r2SCAN+rVV10 predicts that C₁₂H₁₄AgN₇O₃ (#15) has a NN C–H separation of 1.08 Å, a NN O–N separation of 1.24 Å, a NN C–N separation of 1.33 Å and a NN Ag–N separation of 2.21 Å.